Simulation summary

Fe6Co3SiGe2 in C2/m
functional: PET-OMat-S (machine-learned potential)
heat of formation: -0.15 eV atom⁻¹

Al3As5GaIn in R3m
functional: PBEsol
polycrystalline transverse sound velocity: 2.876 km/s
θ<sub>D</sub> from the mean sound velocity: 331.1 K

Mo, +0.8% biaxial strain in the (110) plane
functional: r²SCAN
bulk resistivity at room temperature: 5.6 μΩ-cm
measured: unstrained Mo (Im-3m): resistivity 5 μΩ cm (bulk)

SrMg<sub>2</sub>N<sub>2</sub> in No. 164, -1% biaxial strain in the (0001) plane
functional: HSE06
theoretical energy band gap: 2.92 eV

SrGeN<sub>2</sub> in No. 122
functional: r²SCAN
remark: without LO-TO splitting
highest optical phonon frequency at Γ: 782 cm⁻¹

Cd2HgSe3 in Cc, +1.5% biaxial strain in the (001) plane, other dimensions held
functional: PBEsol
remark: without LO-TO splitting
highest optical phonon frequency at Γ: 179 cm⁻¹

Rb<sub>2</sub>NaNbSe<sub>4</sub> in No. 121
functional: PBEsol
m<sub>h</sub>* (harmonic average over directions): 0.919 m0
VRH shear modulus G: 4.55 GPa
Young's modulus (Voigt–Reuss–Hill average): 12.54 GPa
elastic modulus C<sub>11</sub>: 38.83 GPa
elastic modulus C<sub>12</sub>: 6.65 GPa

CoN in F-43m, at 6 GPa
functional: HSE06
volume: 9.0 Å³/atom

Y2HfN3 in C2/m
functional: optB88-vdW
theoretical energy band gap: 0.00 eV

FrPtF6 in R-3m, +1% biaxial strain in the (0001) plane
functional: r2SCAN-L
volume: 18.5 Å³/atom

MgTiN<sub>2</sub> in No. 166, +2% biaxial strain in the (0001) plane
functional: mBJ
theoretical minimum direct band gap: 2.091 eV

Pb3Bi2Te6 in R-3m
functional: r2SCAN+rVV10
remark: without LO-TO splitting
highest optical phonon frequency at Γ: 138 cm⁻¹